First-principles data

[LDA] polar orthorhombic (Pca21) ZrO2 with S on 1.56% of the anion sites, stress-free, Zr32O63S cell, uniform polarization reversal with the polar and spacer layers swapping roles (remark: the same calculation in r2SCAN+rVV10 missed its lab check; the saddle didn't fully converge; real films switch at far lower fields): homogeneous-switching coercive field from the path's steepest slope, forward = 11.2 MV/cm, intrinsic Ec from the steepest slope of the path (backward) = 8.9 MV/cm
[GGA-PBEsol] Pca2₁ HfO2 with Sc on 6.25% and Mo on 3.12% of the cation sites, stress-free, one quasi-random Hf29Sc2MoO64 cell, uniform polarization reversal with oxygen crossing the cation planes, through Pbcm (remark: the same calculation in r2SCAN+rVV10 missed its lab check; real films switch at far lower fields): homogeneous-switching coercive field from the path's steepest slope, forward = 18.1 MV/cm, intrinsic Ec from the steepest slope of the path (backward) = 18.0 MV/cm
[r²SCAN] wurtzite AlN with Sr on 4.17% of the cation sites and Si on 4.17% of the cation sites, stress-free, one quasi-random Al44Sr2Si2N48 cell, uniform polarization reversal through the layered hexagonal structure (remark: the same calculation in r2SCAN+rVV10 missed its lab check; real films switch at far lower fields): homogeneous-switching coercive field from the path's steepest slope, forward = 36.4 MV/cm, intrinsic Ec from the steepest slope of the path (backward) = 37.1 MV/cm
[GGA-PBEsol] wz-GaN:Ca,Ti with 8.33% Ca and 8.33% Ti as percentages of all cation sites, (0001) film at +2% biaxial strain, one quasi-random Ga40Ca4Ti4N48 cell, uniform polarization reversal through the layered hexagonal structure (remark: the same calculation in r2SCAN+rVV10 missed its lab check; real films switch at far lower fields): homogeneous-switching coercive field from the path's steepest slope, forward = 26.7 MV/cm, intrinsic Ec from the steepest slope of the path (backward) = 25.5 MV/cm
[r²SCAN] Y-substituted wurtzite AlN (8.33% cation-site substitution), (0001) film at -2% biaxial strain, one quasi-random Al44Y4N48 cell, uniform polarization reversal through the layered hexagonal structure (remark: the same calculation in r2SCAN+rVV10 missed its lab check; real films switch at far lower fields): homogeneous-switching coercive field from the path's steepest slope, forward = 45.2 MV/cm, intrinsic Ec from the steepest slope of the path (backward) = 45.2 MV/cm
[LDA] polar Pca2₁ HfO2 containing Sc on 12.5% of cation sites together with compensating O-site vacancies on 3.12% of O sites, (001) film at -2% biaxial strain, one quasi-random Hf28Sc4O62 cell, uniform polarization reversal with the polar and spacer layers swapping roles (remark: the same calculation in r2SCAN+rVV10 missed its lab check; real films switch at far lower fields): homogeneous-switching coercive field from the path's steepest slope, forward = 10.8 MV/cm, intrinsic Ec from the steepest slope of the path (backward) = 9.8 MV/cm
[GGA-PBEsol] nitrogen-doped polar orthorhombic HfO2 (space group Pca2_1), N on 3.12% of anion sites, compensating V_O on 1.56% of O sites, (111) film at +2% biaxial strain, Hf32O61N2 cell, uniform polarization reversal through the tetragonal structure (remark: the same calculation in r2SCAN+rVV10 missed its lab check; the tetragonal structure is distorted; real films switch at far lower fields): homogeneous-switching coercive field from the path's steepest slope, forward = 13.4 MV/cm, intrinsic Ec from the steepest slope of the path (backward) = 11.5 MV/cm
[r²SCAN+rVV10] polar Pca2₁ Hf0.25Zr0.75O2 containing Ba on 3.12% of cation sites together with compensating O-site vacancies on 1.56% of O sites, stress-free, one quasi-random Zr24Hf7BaO63 cell, uniform polarization reversal with the polar and spacer layers swapping roles (remark: this method missed its lab check; real films switch at far lower fields): homogeneous-switching coercive field from the path's steepest slope, forward = 11.0 MV/cm, intrinsic Ec from the steepest slope of the path (backward) = 9.6 MV/cm
[LDA] polar orthorhombic (Pca21) ZrO2 with La on 3.12% of the cation sites and Cl on 1.56% of the anion sites, stress-free, one quasi-random Zr31LaO63Cl cell, uniform polarization reversal through the tetragonal structure (remark: the same calculation in r2SCAN+rVV10 missed its lab check; real films switch at far lower fields): homogeneous-switching coercive field from the path's steepest slope, forward = 11.2 MV/cm, intrinsic Ec from the steepest slope of the path (backward) = 10.7 MV/cm
[r²SCAN] Ti-doped polar orthorhombic HfO2 (Pca2₁) with Ti on 12.5% of cation sites, (001) film at -2% biaxial strain, one quasi-random Hf28Ti4O64 cell, uniform polarization reversal with oxygen crossing the cation planes, through Pbcm (remark: the same calculation in r2SCAN+rVV10 missed its lab check; real films switch at far lower fields): homogeneous-switching coercive field from the path's steepest slope, forward = 15.6 MV/cm, intrinsic Ec from the steepest slope of the path (backward) = 15.2 MV/cm
[r²SCAN+rVV10] wurtzite Al0.75Sc0.25N with Ca on 4.17% of the cation sites and Hf on 4.17% of the cation sites, stress-free, one quasi-random Al32Sc12Hf2Ca2N48 cell, uniform polarization reversal through the layered hexagonal structure (remark: this method missed its lab check; real films switch at far lower fields): homogeneous-switching coercive field from the path's steepest slope, forward = 14.6 MV/cm, intrinsic Ec from the steepest slope of the path (backward) = 12.4 MV/cm
[GGA-PBEsol] wz-AlN:Li,Hf with 4.17% Li and 8.33% Hf as percentages of all cation sites, stress-free, one quasi-random Al42Hf4Li2N48 cell, uniform polarization reversal through the layered hexagonal structure (remark: the same calculation in r2SCAN+rVV10 missed its lab check; real films switch at far lower fields): homogeneous-switching coercive field from the path's steepest slope, forward = 18.7 MV/cm, intrinsic Ec from the steepest slope of the path (backward) = 18.5 MV/cm
[LDA] Pca2₁ Hf0.5Zr0.5O2 with Ba on 3.12% and W on 3.12% of the cation sites, stress-free, one quasi-random Hf15Zr15BaWO64 cell, uniform polarization reversal with the polar and spacer layers swapping roles (remark: the same calculation in r2SCAN+rVV10 missed its lab check; real films switch at far lower fields): homogeneous-switching coercive field from the path's steepest slope, forward = 12.1 MV/cm, intrinsic Ec from the steepest slope of the path (backward) = 11.3 MV/cm
[r²SCAN] polar Pca2₁ HfO2 containing Eu on 6.25% of cation sites together with compensating O-site vacancies on 1.56% of O sites, stress-free, one quasi-random Hf30Eu2O63 cell, uniform polarization reversal with the polar and spacer layers swapping roles (remark: the same calculation in r2SCAN+rVV10 missed its lab check; another path to the same state is lower; real films switch at far lower fields): homogeneous-switching coercive field from the path's steepest slope, forward = 13.1 MV/cm, intrinsic Ec from the steepest slope of the path (backward) = 10.7 MV/cm
[r²SCAN] polar orthorhombic (Pca21) Hf0.5Zr0.5O2 with Se on 1.56% of the anion sites, stress-free, one quasi-random Hf16Zr16O63Se cell, uniform polarization reversal through the tetragonal structure (remark: the same calculation in r2SCAN+rVV10 missed its lab check; the tetragonal structure is distorted; real films switch at far lower fields): homogeneous-switching coercive field from the path's steepest slope, forward = 15.2 MV/cm, intrinsic Ec from the steepest slope of the path (backward) = 12.1 MV/cm
[r²SCAN+rVV10] ferroelectric Pca21-phase HfO2 with uncompensated V_O (3.12% of O sites), (001) film at -2% biaxial strain, Hf32O62 cell, uniform polarization reversal through the tetragonal structure (remark: this method missed its lab check; real films switch at far lower fields): homogeneous-switching coercive field from the path's steepest slope, forward = 19.6 MV/cm, intrinsic Ec from the steepest slope of the path (backward) = 19.5 MV/cm
[GGA-PBEsol] Zr-doped wurtzite ZnO with Zr on 2.08% of cation sites and charge-compensating vacancies on 2.08% of cation sites, stress-free, one quasi-random Zn46ZrO48 cell, uniform polarization reversal through the layered hexagonal structure (remark: the same calculation in r2SCAN+rVV10 missed its lab check; real films switch at far lower fields): homogeneous-switching coercive field from the path's steepest slope, forward = 15.4 MV/cm, intrinsic Ec from the steepest slope of the path (backward) = 16.3 MV/cm
[LDA] Hf0.5Zr0.5O2:(Y,F) in the polar Pca2₁ phase, 3.12% cation-site Y and 1.56% anion-site F, stress-free, one quasi-random Zr16Hf15YO63F cell, uniform polarization reversal through the tetragonal structure (remark: the same calculation in r2SCAN+rVV10 missed its lab check; real films switch at far lower fields): homogeneous-switching coercive field from the path's steepest slope, forward = 13.2 MV/cm, intrinsic Ec from the steepest slope of the path (backward) = 13.7 MV/cm
[GGA-PBEsol] polar Pca2₁ HfO2 containing La on 6.25% of cation sites together with compensating O-site vacancies on 1.56% of O sites, (001) film at -1% biaxial strain, one quasi-random Hf30La2O63 cell, uniform polarization reversal with oxygen crossing the cation planes, through Pbcm (remark: the same calculation in r2SCAN+rVV10 missed its lab check; real films switch at far lower fields): homogeneous-switching coercive field from the path's steepest slope, forward = 18.4 MV/cm, intrinsic Ec from the steepest slope of the path (backward) = 17.6 MV/cm
[GGA-PBEsol] Pca2₁ HfO2 with Y on 6.25% and Nb on 6.25% of the cation sites, (001) film at -2% biaxial strain, one quasi-random Hf28Y2Nb2O64 cell, uniform polarization reversal through the tetragonal structure (remark: the same calculation in r2SCAN+rVV10 missed its lab check; real films switch at far lower fields): homogeneous-switching coercive field from the path's steepest slope, forward = 15.4 MV/cm, intrinsic Ec from the steepest slope of the path (backward) = 16.0 MV/cm
[LDA] Pca2₁ HfO2 with Sr on 3.12% and Ta on 6.25% of the cation sites, stress-free, one quasi-random Hf29Ta2SrO64 cell, uniform polarization reversal with the polar and spacer layers swapping roles (remark: the same calculation in r2SCAN+rVV10 missed its lab check; another path to the same state is lower; real films switch at far lower fields): homogeneous-switching coercive field from the path's steepest slope, forward = 17.1 MV/cm, intrinsic Ec from the steepest slope of the path (backward) = 16.8 MV/cm
[r²SCAN+rVV10] polar orthorhombic (Pca21) ZrO2 with Ca on 6.25% of the cation sites and Nb on 12.5% of the cation sites, stress-free, one quasi-random Zr26Nb4Ca2O64 cell, uniform polarization reversal through the tetragonal structure (remark: this method missed its lab check; real films switch at far lower fields): homogeneous-switching coercive field from the path's steepest slope, forward = 8.9 MV/cm, intrinsic Ec from the steepest slope of the path (backward) = 8.5 MV/cm
[LDA] wz-AlN:Li,P with 4.17% Li and 4.17% P as percentages of all cation sites, stress-free, one quasi-random Al44Li2P2N48 cell, uniform polarization reversal through the layered hexagonal structure (remark: the same calculation in r2SCAN+rVV10 missed its lab check; real films switch at far lower fields): homogeneous-switching coercive field from the path's steepest slope, forward = 26.9 MV/cm, intrinsic Ec from the steepest slope of the path (backward) = 26.6 MV/cm
[r²SCAN+rVV10] polar Pca2₁ Hf0.25Zr0.75O2 containing Mg on 3.12% of cation sites together with compensating O-site vacancies on 1.56% of O sites, stress-free, one quasi-random Zr24Hf7MgO63 cell, uniform polarization reversal with the polar and spacer layers swapping roles (remark: this method missed its lab check; real films switch at far lower fields): homogeneous-switching coercive field from the path's steepest slope, forward = 10.1 MV/cm, intrinsic Ec from the steepest slope of the path (backward) = 8.7 MV/cm
[r²SCAN+rVV10] Pca2₁ HfO2 with Mg on 3.12% and Mo on 3.12% of the cation sites, stress-free, one quasi-random Hf30MgMoO64 cell, uniform polarization reversal through the tetragonal structure (remark: this method missed its lab check; real films switch at far lower fields): homogeneous-switching coercive field from the path's steepest slope, forward = 14.6 MV/cm, intrinsic Ec from the steepest slope of the path (backward) = 14.7 MV/cm
[GGA-PBEsol] Ce-doped polar orthorhombic HfO2 (Pca2₁) with Ce on 12.5% of cation sites, (111) film at -2% biaxial strain, one quasi-random Hf28Ce4O64 cell, uniform polarization reversal with the polar and spacer layers swapping roles (remark: the same calculation in r2SCAN+rVV10 missed its lab check; real films switch at far lower fields): homogeneous-switching coercive field from the path's steepest slope, forward = 9.2 MV/cm, intrinsic Ec from the steepest slope of the path (backward) = 7.3 MV/cm
[r²SCAN+rVV10] wz-GaN:Zn,Zr with 8.33% Zn and 8.33% Zr as percentages of all cation sites, (0001) film at 0% biaxial strain, one quasi-random Ga40Zn4Zr4N48 cell, uniform polarization reversal through the layered hexagonal structure (remark: this method missed its lab check; real films switch at far lower fields): homogeneous-switching coercive field from the path's steepest slope, forward = 36.9 MV/cm, intrinsic Ec from the steepest slope of the path (backward) = 36.7 MV/cm
[r²SCAN] wz-GaN:Mg,Hf with 8.33% Mg and 8.33% Hf as percentages of all cation sites, (0001) film at +2% biaxial strain, one quasi-random Ga40Mg4Hf4N48 cell, uniform polarization reversal through the layered hexagonal structure (remark: the same calculation in r2SCAN+rVV10 missed its lab check; real films switch at far lower fields): homogeneous-switching coercive field from the path's steepest slope, forward = 28.6 MV/cm, intrinsic Ec from the steepest slope of the path (backward) = 28.2 MV/cm
[r²SCAN+rVV10] Pca2₁ ZrO2 with Y on 3.12% and V on 3.12% of the cation sites, stress-free, one quasi-random Zr30YVO64 cell, uniform polarization reversal through the tetragonal structure (remark: this method missed its lab check; real films switch at far lower fields): homogeneous-switching coercive field from the path's steepest slope, forward = 8.0 MV/cm, intrinsic Ec from the steepest slope of the path (backward) = 7.9 MV/cm
[LDA] polar Pca2₁ HfO2 containing Mg on 6.25% of cation sites together with compensating O-site vacancies on 3.12% of O sites, (001) film at -2% biaxial strain, one quasi-random Hf30Mg2O62 cell, uniform polarization reversal with the polar and spacer layers swapping roles (remark: the same calculation in r2SCAN+rVV10 missed its lab check; real films switch at far lower fields): homogeneous-switching coercive field from the path's steepest slope, forward = 11.3 MV/cm, intrinsic Ec from the steepest slope of the path (backward) = 3.7 MV/cm
[GGA-PBEsol] polar Pca2₁ ZrO2 containing Nd on 6.25% of cation sites together with compensating O-site vacancies on 1.56% of O sites, (111) film at -2% biaxial strain, one quasi-random Zr30Nd2O63 cell, uniform polarization reversal with the polar and spacer layers swapping roles (remark: the same calculation in r2SCAN+rVV10 missed its lab check; real films switch at far lower fields): homogeneous-switching coercive field from the path's steepest slope, forward = 6.4 MV/cm, intrinsic Ec from the steepest slope of the path (backward) = 2.7 MV/cm
[r²SCAN+rVV10] Li-substituted wurtzite Zn0.67Mg0.33O, 4.17% on cation sites, with 2.08% of O sites vacant to compensate, stress-free, one quasi-random Zn30Mg16Li2O47 cell, uniform polarization reversal through the layered hexagonal structure (remark: this method missed its lab check; real films switch at far lower fields): homogeneous-switching coercive field from the path's steepest slope, forward = 9.9 MV/cm, intrinsic Ec from the steepest slope of the path (backward) = 9.2 MV/cm